Computed values

orthorhombic AlW3 [Immm, #71], +1.2% uniaxial strain parallel to [001] by PET-OMAD-S (machine-learned potential) -> V/N 15.4 A^3/atom
trigonal Sn5C7Si4 [P3m1, #156] by PET-OMAD-S (machine-learned potential) (remark: without LO-TO splitting) -> highest Γ-point phonon frequency 1515 cm^-1
Pb2TiZrO6 [Fm-3m] by DFT-PBE -> computed direct band gap 2.534 eV
monoclinic Ta3MoO8 [Cm, #8], at 6 GPa by DFT (LDA) -> density of states within about 0.4 eV of the Fermi energy 0.227 states/eV per atom
trigonal SnSiO4 [P-3m1, #164] by DFT (LDA) -> V/N 21.6 A^3/atom
trigonal In4Se3S [P3m1, #156] by PBE+D3 -> computed band gap E_g 0.36 eV
hexagonal SnMo3S8 [P-6m2, #187] by GFN1-xTB (tight binding) (remark: doubtful: it relaxed to a cell whose proportions differ from the given one's by over 8%) -> Voigt–Reuss–Hill shear modulus 20.06 GPa, Young's modulus (Voigt–Reuss–Hill average) 54.39 GPa, elastic tensor component C11 163.4 GPa, elastic tensor component C12 46.91 GPa, elastic tensor component C13 17.97 GPa
monoclinic In6PAs2Sb3 [Cm, #8], +1% isotropic strain within the (100) plane by DFT (r2SCAN) -> density of states within about 0.4 eV of the Fermi energy 0.406 states/eV per atom, E_strained − E_unstrained 1.589 meV/atom, average in-plane stress (σ_xx + σ_yy)/2 (tensile > 0) 1.034 GPa
tetragonal TiZrBa2O6 [P4/mmm, #123], uniaxially strained by +3% along [001], zero transverse strain by DFT-PBEsol (remark: doubtful) -> conduction-band effective mass 0.67 m0
rhombohedral AlScO3 [R3c, #161] by hybrid DFT (HSE06) -> computed direct band gap 6.749 eV
triclinic Ni3CdO4 [P1, #1] by DFT (r2SCAN) -> net magnetic moment μ 0.06 Bohr magnetons per atom
TaS2, two-dimensional structure by DFT (LDA) -> density of states within about 0.2 eV of the Fermi energy 0.733 states/eV per atom